First-principles data

Calculations on a neutral C vacancy in Zr2CSn MAX phase (P63/mmc) (32-atom cell, from the pure elements) with GGA-PBEsol yield a formation energy of 3.09 eV.

With GGA-PBE, we obtain for a neutral $\mathrm{N_{i}}$ center in ordered Hf$_{0.5}$Zr$_{0.5}$N (P$\bar{6}$m2) (36-atom cell, from the pure elements) (remark: doubtful: it includes the strain energy of another functional's geometry) a formation energy of 3.28 eV.

Calculations on a neutral $\mathrm{v_{O}}$ center (site 3 of 4) in LaYHf$_{2}$O$_{7}$ (Imma) (44-atom cell, from the pure elements) with GGA-PBE (remark: doubtful: it includes the strain energy of another functional's geometry) yield a formation energy of 5.85 eV.

Calculations on a neutral $\mathrm{v_{S}}$ center (next to 1 Cd, 2 Mg and 1 Zn) in MgCdZn$_{2}$S$_{4}$ (Pm) (32-atom cell, from the pure elements) with PET-OMAD-S (machine-learned potential) yield a formation energy of 3.33 eV.

With DFT-LDA, we obtain for a neutral $\mathrm{v_{Si}}$ center (next to 1 C) in CSi$_{3}$ (P3m1) (36-atom cell, Si-rich) (remark: doubtful: it includes the strain energy of another functional's geometry) a formation energy of -0.14 eV.

With PET-OMat-S+D3(BJ) (machine-learned potential), we obtain for a neutral $\mathrm{H_{i}}$ center in ordered Mg$_{0.5}$Zn$_{0.5}$O (P3m1) (36-atom cell, from the pure elements) a formation energy of 1.50 eV.

Calculations on a neutral $\mathrm{v_{Al}}$ center in ordered AlAs$_{0.25}$P$_{0.75}$ (P$\bar{4}$3m) (32-atom cell, from the pure elements) with PET-OMat-S (machine-learned potential) yield a formation energy of 4.94 eV.

With PET-OMat-S (machine-learned potential), we obtain for a neutral $\mathrm{v_{Ni}}$ center in NiAsSe (P2$_{1}$3) (24-atom cell, from the pure elements) a formation energy of 1.66 eV.

Calculations on a neutral $\mathrm{v_{Na}}$ center in KNaTiO$_{3}$ (C2/c) (36-atom cell, from the pure elements) with GGA-PBEsol yield a formation energy of 4.11 eV.

Calculations on a neutral $\mathrm{v_{N}}$ center (next to 3 Al and 1 In) in ScIn$_{3}$Al$_{2}$N$_{6}$ (P3m1) (36-atom cell, from the pure elements) with MACE-MPA-0 (machine-learned potential) yield a formation energy of 3.11 eV.

Calculations on a neutral Li vacancy (site 1 of 2) in Li2TaNbO6 (R3) (40-atom cell, from the pure elements) with GGA-PBE yield a formation energy of 5.40 eV.

With GGA-PBE, we obtain for a neutral $\mathrm{v_{Al}}$ center in hcp aluminum (48-atom cell, from the pure elements) (remark: doubtful: it includes the strain energy of another functional's geometry) a formation energy of 0.50 eV. In experiments on Al (Fm-3m), the vacancy formation energy is 0.65 eV (mono-vacancy, from two-vacancy-type analysis of diffusion and concentration data).

Calculations on a neutral $\mathrm{v_{B}}$ center (7-fold site) in alpha-boron (R$\bar{3}$m) (48-atom cell, from the pure elements) with rSCAN (remark: doubtful: it includes the strain energy of another functional's geometry) yield a formation energy of 3.23 eV.

Calculations on a neutral $\mathrm{v_{Se}}$ center (site 7 of 7) in W$_{2}$Mo$_{2}$Se$_{7}$Te (Pm) (24-atom cell, from the pure elements) with PET-OMat-S (machine-learned potential) (remark: doubtful: it includes the strain energy of another functional's geometry) yield a formation energy of 2.78 eV.

Calculations on a neutral $\mathrm{v_{Pt}}$ center in Pt$_{3}$Ga$_{7}$ (Im$\bar{3}$m) (40-atom cell, Pt-rich) with PET-OMAD-S (machine-learned potential) yield a formation energy of 2.40 eV.

With r2SCAN meta-GGA, we obtain for a neutral $\mathrm{Va_{Ti}}$ center (site 2 of 3) in Ti$_{3}$VSi$_{2}$C$_{2}$ (P3m1) (32-atom cell, from the pure elements) (remark: doubtful) a formation energy of 4.99 eV.